Calculated properties

tetragonal WBe12 (space group No. 139) / r2SCAN / real part of the dielectric function at 633 nm: -6.2 / dielectric loss factor ε″ at 633 nm wavelength: 15
tetragonal Ag4AuGa4 (space group No. 139) / r2SCAN / real part of the dielectric function at 633 nm: -26 / dielectric loss factor ε″ at 633 nm wavelength: 23
Ni20Sn3B6 (space group Fm-3m) / r2SCAN / real part of the dielectric function at 633 nm: -3.1 / dielectric loss factor ε″ at 633 nm wavelength: 16
orthorhombic BiPd3O6 (space group No. 65) / r2SCAN / real part of the dielectric function at 633 nm: 7.7 / dielectric loss factor ε″ at 633 nm wavelength: 10
orthorhombic PtZn2 (space group No. 62) / r2SCAN / real part of the dielectric function at 633 nm: -16 / dielectric loss factor ε″ at 633 nm wavelength: 17
orthorhombic CaSn3Se4 (space group No. 65) / r²SCAN+rVV10 / real part of the dielectric function at 633 nm: 17 / dielectric loss factor ε″ at 633 nm wavelength: 15
La5YGa6 (space group Cmmm) / r2SCAN / real part of the dielectric function at 633 nm: -5.4 / dielectric loss factor ε″ at 633 nm wavelength: 24
monoclinic Pd3SnSb (space group No. 8) / r2SCAN / real part of the dielectric function at 633 nm: -5.2 / dielectric loss factor ε″ at 633 nm wavelength: 17